Computed values

W (#223), vacancy-trapped carbon, lowest-energy W site, C coordinated by 6 W by r²SCAN → nearest C–W separation 2.19 Å, off-centre distance of carbon from the closest ideal tungsten site (vacated) 1.20 Å